According to DFT-HSE06, Ba2MnGe2O7 (P-421m, tetragonal) has a theoretical smallest valence-to-conduction band separation at the same k-point of 3.59 eV, a ρ of 4.85 g/cm^3 and an energy relative to the most stable decomposition products of -21 meV atom⁻¹.
At the optB86b-vdW level, Nd2O2Se (P-3m1) shows a ρ of 6.84 g/cm^3 and an energy relative to the most stable decomposition products of -115 meV atom⁻¹.
According to DFT-r2SCAN, CoGa4Al (I4/mcm, tetragonal) has a formation energy from the elements of -0.14 eV per atom.
According to r2SCAN+rVV10, Ag2BeSnTe4 (I-4) has a shear modulus of elasticity of 17 GPa and an E-modulus of 47 GPa.